{"compound": "Os-doped 2H-MoSe₂ (P63/mmc) with 4.17% of Mo sites substituted (6.7×10²⁰ cm⁻³)", "system": "bulk layered crystal, periodic array of neutral dopants, at the undoped r2SCAN+rVV10 lattice, a competing form, site symmetry -6m2", "method": "r2SCAN+rVV10", "remark": "not checked against measurements", "relative energy with respect to the preferred configuration with site symmetry mm2 [eV]": 0.29, "mean Os nearest-neighbour bond length [Å]": 2.500, "magnitude of the Os off-centring from the lattice site [Å]": 0.00, "net magnetic moment per dopant [μ_B]": 1.85}